With hybrid DFT (HSE06), we obtain for a Ge atom occupying a Ti lattice site (Ge_Ti) in Ti3Se4 in P63/m (site fraction 1/12) an electronic density of states near the Fermi level (within about 0.4 eV) of 0.374 states/eV per atom.
Calculations on a Se atom occupying a Te lattice site (Se_Te) in nickel(II) telluride in R3m (site fraction 1/15) with DFT (r2SCAN) yield a substitution energy of -0.12 eV.
With GAM, we obtain for a Cl atom occupying a S lattice site (Cl_S) in Na2HSI in P21/m (site fraction 1/8) (remark: doubtful: the cell isn't fully relaxed) a total magnetic moment per cell of 1.001 μ_B and a largest local magnetic moment (spin contribution) of 0.277 μ_B.
With BLYP, we obtain for a neutral Si-on-Ge antisite (Si_Ge) in Ni5GeSi in P4/mmm (28-atom host supercell, chemical potentials taken from the elemental phases) (remark: doubtful: it includes the strain energy of another functional's geometry) a formation energy E_f of -0.74 eV.